Simulation summary

LDA predicts that AuGaTi [F-43m, #216] (-3.6% biaxial strain in the (001) plane) has a calculated smallest direct gap of 0.564 eV.

LDA gives LaO6SbZr [P312, #149] (remark: doubtful) a hole mass (harmonic mean over directions) of 1.967 m_e.

r2SCAN predicts that BaNiO2 [Cmcm, #63] has a lowest optical phonon at the zone centre (negative if imaginary) of 37.40 cm⁻¹.

HISS predicts that AlCuNbNi [P6_3mc, #186] has a calculated band gap of 0.00 eV.